Computed values

Formula	Space group	Case	Functional	Remark	Result
ZrTa₃Ir₄Si₄	Pm, monoclinic	-	vdW-DF3-opt1	-	density of states within about 0.4 eV of the Fermi level 0.421 states/eV per atom
FeNi5Ga2	I4/mmm	(100) surface, 5.5 Å film	r2SCAN meta-GGA	-	work function 4.64 eV
ScTiTaO6	P42nm	(100) surface, 4.7 Å film	LDA+U	-	ionization potential 7.93 eV
Fe₄IrCoSi₂	P4̄m2, tetragonal	neutral Ir monovacancy, supercell of 32 atoms	r2SCAN meta-GGA	doubtful: the result may have an error that comes from the set-up or the analysis	mean outward shift of the defect site's first shell of neighbours -0.081 Å
La₂AuSb₄	P4̄m2, tetragonal	-	DFT (PBEsol)	-	bulk modulus 68 GPa
Y3Sc2In2N7	Imm2	neutral Y vacancy (site 3 of 3), 28-atom cell	HSE06 hybrid DFT	-	calculated widest gap near the Fermi level 1.438 eV; calculated gap between filled and empty levels 0.000 eV; net spin moment of the cell 1 μB; largest spin moment on one atom 0.429 μB
CaAgGe2	P21/m	(010) surface, 4.2 Å film	HISS	-	density of states within about 0.2 eV of the Fermi level 0.531 states/eV per atom
Mn2CoZn	P4mm	(110) surface, 8.0 Å film	r2SCAN meta-GGA	-	calculated band gap 0.00 eV
CoPt₃	I4/mmm, tetragonal	-	DFT (PBEsol)	-	lattice constant a 3.823 Å; lattice constant c 7.700 Å
ZrTi₂C₃(110) surface	I4/mmm, tetragonal	8.9 Å thick film	r2SCAN meta-GGA	-	surface energy 1.61 J/m2
LiAlMo₂O₈	P1̄, triclinic	Ta dopant on a Mo site (site 1 of 2), site fraction 1/8	HSE06 hybrid DFT	-	lattice constant a 6.642 Å; lattice constant b 7.122 Å; lattice constant c 6.985 Å; mean distance from the doped site to its 4 nearest neighbours 1.881 Å; change in volume per atom -1.867 %
CsAlF₄	P6̄2m, hexagonal	Hg dopant on an Al site, site fraction 1/6	WC	-	net spin moment of the cell 1 μB; largest spin moment on one atom 0.293 μB
ferroelectric orthorhombic HfO₂	-	H dopant on an O site (4-fold site), doped with 6.25% hydrogen	DFT (PBEsol)	-	net spin moment of the cell 1 μB; largest spin moment on one atom 0.088 μB
Hf₄AuSnN₂(112̄0) surface	P6̄m2, hexagonal	4.8 Å thick film	HSE06 hybrid DFT	-	calculated band gap 0.00 eV
TiNbCN(001) surface	C2/m, monoclinic	15.5 Å thick film	r2SCAN meta-GGA	-	calculated band gap 0.00 eV
Cs₅KBi₂	P6̄m2, hexagonal	Rb dopant on a K site, site fraction 1/4	r2SCAN meta-GGA	-	substitution energy 0.02 eV
Ba3Al2GeSi	-	(100) film, about 11 Å thick (on the ordered crystal's own axes), with Zn for the outermost Al	BEEF-vdW	-	work function 2.93 eV
BaOsF6	R-3m	Ca substituting for Ba, 1 in 4	AK13	-	net spin moment of the cell 8 μB; largest spin moment on one atom 1.757 μB
Ca₂SnO₄	Pbam, orthorhombic	Re dopant on a Sn site, site fraction 1/4	DFT (PBEsol)	-	substitution energy 1.87 eV
BeZn₃Te₄	I4̄2m, tetragonal	-	HSE06 hybrid DFT	-	calculated band gap 2.67 eV
Mn₂Ni₅Si	Pbam, orthorhombic	Mo dopant on a Mn site, site fraction 1/8	r2SCAN meta-GGA	-	substitution energy 1.45 eV
ZnSiO₃	Pnma, orthorhombic	-	HSE06 hybrid DFT	-	calculated widest gap near the Fermi level 5.889 eV; calculated gap between filled and empty levels 5.889 eV
HfCr6P4	P-6m2	As substituting for P (6-fold site), 1 in 12	r2SCAN meta-GGA	doubtful: the cells may be in different spin or electronic states, so their differences needn't come from the stated change	substitution energy -2.43 eV
ZrIrCu	Cmcm	(100) surface, 4.2 Å film	r2SCAN meta-GGA	-	calculated band gap 0.00 eV